Simulation summary

[HSE06 ΔSCF on r2SCAN+rVV10 geometries] (001)-oriented monoclinic HfO2 after surface hydroxylation (7.6 × 10¹⁴ OH/cm² in bridging sites), C atom (bonded to H, 2 C and Hf, and to Hf of the surface) of intact adsorbed HfCp(NMe2)3, θ = 0.95 nm⁻² (remark: not checked against measurements; partly dissociated, with a bond stretched by over 18%; at best metastable, as a reacted form is lower): C 1s core-level shift (CLS) referenced to the C atom with H, 2 C and Hf neighbors in an isolated HfCp(NMe2)3 molecule = -1.26 eV
[r2SCAN molecular dynamics] amorphous SiO2 surface with a free OH density of 1.4 nm⁻², one impact of a neutral 5 eV F atom, incident along the normal, aimed at a point 0.1 Å from the highest Si atom, on a line that passes 1.28 Å from O at the top and 1.96 Å from H 0.1 Å above the top, slab at 0 K, depths below the host's highest atom, negative above it (remark: one trajectory, not a mean; a learned potential made the glass): projectile depth at 1.3 fs = -2.56 Å, projectile depth at 9.9 fs = -1.93 Å, projectile depth at 18.5 fs = -1.30 Å, projectile depth at 28 fs = -0.70 Å, projectile depth at 34 fs = -0.47 Å, projectile depth at 47.5 fs = -0.63 Å